crystal  system  functional  remark  segregation energy from a substitutional site in bulk NiSi2 (negative if bound) (most stable site) [eV]
NiSi2 (fluorite, C1), Σ11 (113)[1-10] symmetric tilt GB, Cl on Si site  0.72 nm² per solute atom  r²SCAN  not checked against measurements  -1.93